{"compound": "SrSbO2Cl", "space_group": "Cmcm, no. 63", "system": "at a temperature of 600 K", "method": "r²SCAN", "lattice thermal conductivity [W/(m K)]": 2.3, "isotopically pure lattice thermal conductivity [W/(m K)]": 2.3, "lattice thermal conductivity in 100 nm grains [W/(m K)]": 2.0, "lattice thermal diffusivity [mm²/s]": 1.1, "isochoric heat capacity [MJ/(m³ K)]": 2.11, "heat capacity weighted anharmonic linewidth percent of frequency": 5.5}
{"compound": "ε-oxovanadium(V) phosphate", "space_group": "Cc, no. 9", "system": "p-type carriers", "method": "HSE06 + SOC", "Seebeck coefficient at 300 K (doping 1e+18 per cm³) [μV/K]": 718, "Seebeck coefficient at 300 K (doping 1e+19 per cm³) [μV/K]": 520, "Seebeck coefficient at 300 K (doping 1e+20 per cm³) [μV/K]": 324, "Seebeck coefficient at 300 K (doping 1e+21 per cm³) [μV/K]": 142}
{"compound": "Y2GeO4(CO3)", "space_group": "P-1", "system": "holes", "method": "HSE06 + SOC", "remark": "The holes are so heavy that they may hop rather than move in bands, which the calculation assumes", "Seebeck coefficient at 600 K (doping 1e+18 per cm³) [μV/K]": 779, "Seebeck coefficient at 600 K (doping 1e+19 per cm³) [μV/K]": 580, "Seebeck coefficient at 600 K (doping 1e+20 per cm³) [μV/K]": 381, "Seebeck coefficient at 600 K (doping 1e+21 per cm³) [μV/K]": 176}
{"compound": "MnSrGe2O6", "space_group": "C2/c, no. 15", "method": "r2SCAN+U", "volume [Å³/atom]": 13.1}